orthorhombic VTaSi₂ (vanadium tantalum silicide) in Pmmm, No. 47, P = 10 GPa | LDA | longest distance from V to its first shell of neighbours: 2.841 Å | change in volume: -4.707 %
hexagonal V₂NbN₃ (vanadium niobium nitride) in P6̄m2, No. 187 | LDA (remark: doubtful: it includes the strain energy of another functional's geometry) | formation energy: -1.52 eV/atom